Computed values

When Pb3Zr2SnO9 (P4mm) is calculated with GGA-PBE, the effective mass of electrons is 0.34 m0. We ran GGA-PBE on bismuth gallium aluminum sulfide (Bi2Ga2Al2S9) (Pbam) and found that its effective mass of electrons is 0.21 m0. We ran r²SCAN on SnTiO3 (Amm2) (at 10 GPa) and found that its effective mass of electrons is 0.88 m0. We ran GFN1-xTB (tight binding) on columbite titania (uniaxial strain ∥ [001]: -0.5%) (remark: doubtful) and found that its effective mass of electrons is 4.34 m0. Experiment gives unstrained TiO2 (anatase, I41/amd) an electron mass of 1 m_e (single crystal). When MgTiO3 (P4mm) is calculated with LDA (remark: doubtful), the effective mass of electrons is 0.86 m0. We ran LDA on Ge2Sc2S5 (P-3m1) and found that its effective mass of electrons is 0.36 m0. When ordered In0.25Ga0.25Al0.5N (P-6m2) (external pressure of 8 GPa) is calculated with r²SCAN, the effective mass of electrons is 0.21 m0. We ran GGA-PBEsol on Ge2Sb2Se2Te3 (Cm) (remark: doubtful: the gap is so narrow that the bands may be inverted) and found that its effective mass of electrons is 0.19 m0. When Bi2ScAlO6 (P4/mmm) is calculated with r²SCAN, the effective mass of electrons is 0.19 m0. When a sheet of SnSb2Te4 (+3% biaxial strain in its plane) is calculated with LDA, the effective mass of electrons is 0.09 m0. When BaZrO2Cl2 (P4mm) (external pressure of 8 GPa) is calculated with GLLB-SC, the effective mass of electrons is 0.79 m0. When Sc2GaAlN4 (Imm2) is calculated with r²SCAN (remark: doubtful), the effective mass of electrons is 0.32 m0. We ran LDA on ordered GaSe0.25S0.75 (P3m1) ((0001) in-plane biaxial strain of -0.75%) (remark: doubtful) and found that its effective mass of electrons is 0.16 m0. When Sc2Te2ClI (P3m1) is calculated with PBE+D3(BJ), the effective mass of electrons is 0.77 m0. We ran GGA-PBEsol on ordered Mg0.5Zn0.5O (R3m) and found that its effective mass of electrons is 0.24 m0. We ran rev-vdW-DF2 on Mg3GeO4 (Cm) and found that its effective mass of electrons is 0.46 m0.